Simulation summary

cubic InAl₃P₄ (space group P4̄3m), rhenium substituting for aluminum (Re(Al)), ordered alloy by r²SCAN → Re–P nearest-neighbour bond length for charge -1 2.33 Å, rhenium displacement from the lattice site in the -1 charge state 0.04 Å